At the r2SCAN+rVV10 level, RbTlCu2Se2 [Cmcm] shows a formation energy from the elements of -0.52 eV per atom.

At the DFT-r2SCAN level, Zr4AuAlN2 [P-6m2] shows a formation energy from the elements of -1.20 eV per atom.

According to DFT-r2SCAN, Ag2AsS3 [Imm2] has a formation energy from the elements of -0.12 eV per atom.

At the DFT-r2SCAN level, YSc2Fe [P4/mmm] shows a formation energy from the elements of 0.09 eV per atom.

At the r2SCAN+U level, RaFeF6 [C2/m] shows a formation energy from the elements of -2.96 eV per atom.

At the r2SCAN+U level, Sr2Cu3O4Cl2 [I4/mmm] shows a formation energy from the elements of -1.81 eV per atom.

According to r2SCAN+rVV10, Rb(NH3)2Te [C2/c] has a formation energy from the elements of -0.48 eV per atom.

At the DFT-r2SCAN level, Ca2Ir2In3Ga [Cm] shows a formation energy from the elements of -0.57 eV per atom.

At the DFT-r2SCAN level, Cr3Sn2Se6 [C2/m] shows a formation energy from the elements of -0.62 eV per atom.

According to r2SCAN+rVV10, Rb6I3Br2Cl [C2/m] has a formation energy from the elements of -1.89 eV per atom.

At the DFT-r2SCAN level, LaBi2O4F [P4/mmm] shows a formation energy from the elements of -2.27 eV per atom.

According to r2SCAN+U, Ag2CuFeF7 [C2/c] has a formation energy from the elements of -1.91 eV per atom.